Calculated properties

4H-carborundum (P63mc, No. 186), point defect Ca_{Si}, 4H polytype, charge 0, spin 1, on the quasi-cubic site of Si, about Cs symmetry, nucleus: C with 4 Si at 1.87 to 1.90 Å, 2.76 Å from the atom with the most spin, mean of 2 alike by DD-PBE0 on HSE06 geometries -> isotropic ¹³C hyperfine coupling a 7.41 MHz, axial ¹³C hyperfine coupling b (A∥ = a + 2b) 3.53 MHz, net spin on the atom (in its Voronoi cell) 0.061 electrons